{"formula": "P at the [11̄0]-tilt Σ3 (112) coherent twin boundary in body-centered cubic W", "case": "substitutional (W replaced), solute loading 8.13 atoms per nm²", "xc": "LAK + Landauer transport", "remark": "the same calculation in r2SCAN missed its lab check on pure metals' clean boundaries; the solute changed the boundary's structure; may not be converged", "specific resistance added to the clean boundary's [fΩ m²]": 1.01, "specific resistance [fΩ m²]": 2.11, "mean electron reflection probability [%]": 60.7, "Landauer conductance per area [×10¹⁵ S/m²]": 0.2874}